DD-r2SCANH run on KNbO3 in R-3 finished: computed band gap = 6.8 eV
AFQMC run on In3PAs2 in Imm2 finished: E_coh per atom = 3.216 eV per atom
MACE-MPA-0 (machine-learned potential) run on Sr2Ca2Mg2SbAsP2 in Cm finished: K_0 = 44 GPa
r2SCAN run on MgGaAl in Imma finished: formation enthalpy = 0.0 eV per atom